Simulation summary

At the GGA-PBEsol level, MnRhAsO (#59) (parallel magnetic moments) shows a unit cell dimension a of 3.915 angstrom, a b-axis lattice constant of 3.915 angstrom, a unit cell dimension c of 8.869 angstrom, a crystallographic density D_x of 6.077 g/cm3 and a mean distance to the closest neighbouring atom of 2.205 angstrom.
According to HSE, the strontium lanthanum tantalum oxide Sr2LaTaO6 (#148) has a unit cell dimension a of 6.052 angstrom, a unit cell dimension c of 14.38 angstrom, a crystallographic density D_x of 6.456 g/cm3 and a mean distance to the closest neighbouring atom of 2.137 angstrom.
According to r²SCAN, Y4AuAsSe2 (P2/m) has a unit cell dimension a of 7.138 angstrom, a b-axis lattice constant of 4.056 angstrom, a unit cell dimension c of 7.217 angstrom, a crystallographic density D_x of 6.589 g/cm3 and a mean distance to the closest neighbouring atom of 2.896 angstrom.
According to r²SCAN, the chromium carbide Cr2C (#70) (under biaxial strain of -3% in the (001) plane) has a unit cell dimension a of 3.970 angstrom, a b-axis lattice constant of 7.139 angstrom, a unit cell dimension c of 14.34 angstrom, a crystallographic density D_x of 7.585 g/cm3, a mean distance to the closest neighbouring atom of 2.081 angstrom and a shortest C–neighbor distance in the first coordination shell of 2.042 angstrom.
At the r²SCAN level, SnSi4CGe4 (#119) shows a unit cell dimension a of 3.815 angstrom, a unit cell dimension c of 27.43 angstrom, a crystallographic density D_x of 4.439 g/cm3 and a mean distance to the closest neighbouring atom of 2.313 angstrom.
At the r²SCAN level, Zr3Se (Cmcm) (+4.5% uniaxial strain along [010]) shows a unit cell dimension a of 3.669 angstrom, a b-axis lattice constant of 10.78 angstrom, a unit cell dimension c of 8.590 angstrom, a crystallographic density D_x of 6.894 g/cm3, a mean distance to the closest neighbouring atom of 2.799 angstrom and a shortest Se–neighbor distance in the first coordination shell of 2.756 angstrom.
At the r²SCAN level, LaAuZn2Si (Imm2) shows a unit cell dimension a of 4.266 angstrom, a b-axis lattice constant of 4.298 angstrom, a unit cell dimension c of 10.55 angstrom, a crystallographic density D_x of 8.494 g/cm3, a mean distance to the closest neighbouring atom of 2.642 angstrom and a shortest Au–neighbor distance in the first coordination shell of 2.532 angstrom.
According to HSE, Ag3InP2O8 (#12) (under biaxial strain of +1.5% in the (001) plane) has a unit cell dimension a of 8.890 angstrom, a b-axis lattice constant of 5.633 angstrom, a unit cell dimension c of 7.230 angstrom, a crystallographic density D_x of 5.783 g/cm3, a mean distance to the closest neighbouring atom of 1.738 angstrom and a shortest O–neighbor distance in the first coordination shell of 1.524 angstrom.
At the r²SCAN+rVV10 level, the hafnium tin platinum selenide HfSn2PtSe8 (#156) shows a unit cell dimension a of 3.778 angstrom, a unit cell dimension c of 24.17 angstrom, a crystallographic density D_x of 6.907 g/cm3 and a mean distance to the closest neighbouring atom of 2.651 angstrom.
At the HSE level, the barium bismuth bromide Ba2BiBr (#166) shows a unit cell dimension a of 5.067 angstrom, a unit cell dimension c of 23.68 angstrom, a crystallographic density D_x of 5.332 g/cm3, a mean distance to the closest neighbouring atom of 3.493 angstrom, a shortest Ba–neighbor distance in the first coordination shell of 3.457 angstrom and a maximum distance from Ba to its first-shell neighbors of 3.604 angstrom.
According to r²SCAN, MgSc5Cu3Ni3 intermetallic (#44) has a unit cell dimension a of 4.486 angstrom, a b-axis lattice constant of 13.48 angstrom, a unit cell dimension c of 6.354 angstrom, a crystallographic density D_x of 5.322 g/cm3 and a mean distance to the closest neighbouring atom of 2.701 angstrom.
At the r²SCAN+rVV10 level, Hf3SSe3Te2 (Cm) (-0.75% uniaxial strain along [010]) shows a unit cell dimension a of 14.40 angstrom, a b-axis lattice constant of 3.778 angstrom, a unit cell dimension c of 9.300 angstrom, a crystallographic density D_x of 7.302 g/cm3, a mean distance to the closest neighbouring atom of 2.661 angstrom and a shortest S–neighbor distance in the first coordination shell of 2.527 angstrom.